DFT results

| compound | space group | system | method | lowest optical phonon frequency at Γ (imaginary shown as negative) [cm^-1] |
|---|---|---|---|---|
| Ga3V3N8 | P-6 | - | PET-OMAD-S (machine-learned potential) | -38.46 |
| In3GaN3As | P3m1 | +2% biaxial strain in (11-20), no Poisson relaxation | PBEsol | 33.74 |